Simulation summary

As4 Au3 Cu1 Sr2 (P-4m2) was studied in DFT-r2SCAN, where its density of states at the Fermi level equals 0.33 per eV per atom.

Within DFT-r2SCAN, VWN (P4/nmm) is found to have a density of states at the Fermi level of 0.41 per eV per atom.

Within DFT-r2SCAN, Cu1 Pd1 (R-3m) is found to have a density of states at the Fermi level of 0.45 per eV per atom.

Within DFT-r2SCAN, Al1 Ba1 Cu1 Ge2 (I-4m2) is found to have a density of states at the Fermi level of 0.21 per eV per atom.